crystal  system  functional  remark  initial-state In 1s binding-energy shift (relative to its element's mean in the defect-free film) [eV]  initial-state In 1s binding-energy shift (relative to the same atom without the defect) [eV]
amorphous InGaZnO4  In atom (bonded to 4 O; to 5 O without the defect; 3.29 Å from the defect) at interstitial H (charge -1; as H on metal; nearest metals Zn at 1.6 Å, Zn at 1.7 Å, In at 3.2 Å, In at 3.2 Å and Ga at 3.3 Å)  r²SCAN  not checked against measurements; a learned potential made the glass; usually not the lowest form at this charge; without the cell's charged background, about 0.2 eV higher per unit of positive charge; with the core hole its sign may differ  -0.15  0.18